First-principles data

compound; space group; system; functional; remark; formation energy [eV]
Ca-Rh-Pt-Sn compound Ca2Rh3PtSn4; P-4m2; neutral vacancy on the Ca sublattice, 30-atom supercell, referenced to the pure elements; BEEF-vdW; doubtful: it includes the strain energy of another functional's geometry; 2.65
Pd2PtTe3Se3; -; neutral vacancy on the Se sublattice in a sheet, 36-atom supercell, referenced to the pure elements; hybrid DFT (HSE06); -; 1.20
U-Cu-Al compound UCu4Al8; I4/mmm; neutral antisite U on the Al sublattice (12-fold site), 26-atom supercell, referenced to the pure elements; SevenNet-l3i5 (machine-learned potential); -; 1.52
Ag-Au-Sn compound AgAu3Sn; C2/c; neutral vacancy on the Ag sublattice, 30-atom supercell, referenced to the pure elements; PET-OMAD-S (machine-learned potential); -; 0.43
barium platinum silicide Ba2PtSi; R3m; neutral antisite Pt on the Si sublattice, 28-atom supercell, referenced to the pure elements; hybrid DFT (HSE06); doubtful: it includes the strain energy of another functional's geometry; -0.02
Ca2S; R-3m; neutral Ca vacancy (3-fold site), 24-atom cell, Ca-rich; DFT (PBEsol); -; 1.74
Ta-Mo compound Ta4Mo3; I4/mmm; neutral vacancy on the Mo sublattice (site 2 of 2), 35-atom supercell, Mo-rich conditions; DFT (PBEsol); -; 3.30
La8Ge5As; I-4; neutral vacancy on the La sublattice (site 2 of 2), 28-atom supercell, referenced to the pure elements; r2SCAN+SOC; doubtful: it includes the strain energy of another functional's geometry; 2.76
Sc-Au-Ga compound Sc4AuGa3; P4/mmm; neutral antisite Au on the Ga sublattice (site 2 of 2), 32-atom supercell, referenced to the pure elements; DFT (r2SCAN); doubtful; -0.61
V-Ni-Ga compound VNiGa; I4mm; neutral antisite Ni on the vanadium sublattice, 27-atom supercell, referenced to the pure elements; BEEF-vdW; doubtful: it includes the strain energy of another functional's geometry; 0.28
Ge3Sb2Se2Te4; Cm; neutral Se-on-Ge antisite (site 2 of 3), 33-atom cell, from the pure elements; PET-OMat-S (machine-learned potential); doubtful: it includes the strain energy of another functional's geometry; 1.00
Pt-Pd compound Pt3Pd13; Amm2; neutral antisite Pt on the Pd sublattice (site 7 of 7), 32-atom supercell, Pt-rich conditions; SOGGA11; doubtful: it includes the strain energy of another functional's geometry; -0.05